Computed values

Within r²SCAN+rVV10, LiRaAs (P63/mmc) is found to have a ΔE<sub>f</sub> of -1.08 eV/atom.

ThZr2H7 (I41md) was studied in r2SCAN meta-GGA, where its ΔE<sub>f</sub> equals -0.56 eV/atom.

TlW2Cl7 (P42/mmc) was studied in r²SCAN+U+rVV10, where its ΔE<sub>f</sub> equals -1.04 eV/atom.

Within r2SCAN meta-GGA, KAlO2 (Pna21) is found to have a ΔE<sub>f</sub> of -2.80 eV/atom. When KAlO2 (Pbca) is measured, the formation enthalpy is -1141 kJ/mol (298 K).

Within r2SCAN meta-GGA, NaCu<sub>2</sub>F<sub>6</sub> (#15) is found to have a ΔE<sub>f</sub> of -2.03 eV/atom.

Within r²SCAN+U, Ac<sub>2</sub>NiTcO<sub>6</sub> (#13) is found to have a ΔE<sub>f</sub> of -2.70 eV/atom.

Sr<sub>3</sub>Cr<sub>4</sub>O<sub>7</sub> (#65) was studied in r²SCAN+U, where its ΔE<sub>f</sub> equals -2.43 eV/atom.

Li<sub>4</sub>AgI<sub>5</sub> (#160) was studied in r²SCAN+rVV10, where its ΔE<sub>f</sub> equals -1.12 eV/atom.

Within r2SCAN meta-GGA, Ni3ScO3N (Pm-3m) is found to have a ΔE<sub>f</sub> of -1.44 eV/atom.

TiNi6Si (P4/mmm) was studied in r2SCAN meta-GGA, where its ΔE<sub>f</sub> equals -0.43 eV/atom.

Within r2SCAN meta-GGA, ThPt<sub>2</sub> (#63) is found to have a ΔE<sub>f</sub> of -1.13 eV/atom.

Bi<sub>2</sub>AlS<sub>4</sub>Cl (#12) was studied in HSE06+D3, where its ΔE<sub>f</sub> equals -0.82 eV/atom.